Simulation summary

short-circuited CoAl/PbTiO3/CoAl (001) heterostructure with Co-terminated CoAl and with PbTiO3 in the tetragonal P4mm phase, 16 cation planes thick, ending in TiO2 below and PbO above, CsCl-type CoAl strained to fit the film, abrupt single-domain model, polarized away from the top interface, at the interface that the polarization points away from by r2SCAN+rVV10 (remark: not checked against measurements) => O(film)–Co(electrode) contacts per unit interface area 6.6 per nm², shortest O(film)–Co(electrode) distance 1.81 Å, average contact length d_avg from oxygen in the film to cobalt in the electrode 1.81 Å, Pb(film)–Co(electrode) contacts per unit interface area 6.6 per nm², shortest Pb(film)–Co(electrode) distance 2.47 Å, average contact length d_avg from lead in the film to cobalt in the electrode 2.47 Å